Calculated properties

crystal	space group	functional	alloy formation enthalpy from the I4̄ parent compounds AuCuIn₂Te₄ and AuCuAl₂Te₄ [meV atom⁻¹]
AuCuAlInTe4	C2	DFT (r2SCAN)	5.708